DFT results

Calculations on Sr<sub>3</sub>Nb<sub>2</sub>As<sub>4</sub> [No. 12] with r²SCAN yield a theoretical density of 5.13 g/cm3, an energy relative to the most stable decomposition products of 119 meV/atom, an E<sub>coh</sub> of 4.29 eV/atom and a DOS(E<sub>F</sub>) of 0.41 per eV per atom. Calculations on full-Heusler Mn<sub>2</sub>TiAl with r²SCAN yield a theoretical density of 5.72 g/cm3, an energy relative to the most stable decomposition products of -6 meV/atom, an E<sub>coh</sub> of 3.98 eV/atom and a DOS(E<sub>F</sub>) of 0.47 per eV per atom. Calculations on SmAlSF<sub>4</sub> [No. 12] with r²SCAN+rVV10 yield a theoretical density of 4.43 g/cm3 and an energy relative to the most stable decomposition products of 175 meV/atom. With r²SCAN+U, we obtain for Co2GaF7 [C2221] a theoretical density of 4.67 g/cm3 and an energy relative to the most stable decomposition products of 32 meV/atom. With r²SCAN+rVV10, we obtain for Cu3SF [R32] a theoretical density of 5.64 g/cm3, an energy relative to the most stable decomposition products of 114 meV/atom and an E<sub>coh</sub> of 3.85 eV/atom. With r²SCAN, we obtain for CuMg2InTe4 [I-42m] a theoretical density of 4.78 g/cm3, an energy relative to the most stable decomposition products of 22 meV/atom and an E<sub>coh</sub> of 3.04 eV/atom. With r²SCAN, we obtain for Zn<sub>4</sub>BeO<sub>5</sub> [No. 4] a theoretical density of 5.50 g/cm3, an energy relative to the most stable decomposition products of 20 meV/atom and an E<sub>coh</sub> of 4.27 eV/atom. With r²SCAN, we obtain for LiSiPS [No. 29] a theoretical density of 2.10 g/cm3, an energy relative to the most stable decomposition products of -3 meV/atom and an E<sub>coh</sub> of 3.98 eV/atom.